DFT results

[r2SCAN+U] BiFeO4 [I41md]: bulk modulus = 169 GPa
[r2SCAN meta-GGA] CrFeAl2 [Fm-3m]: volume = 12.8 Å³ per atom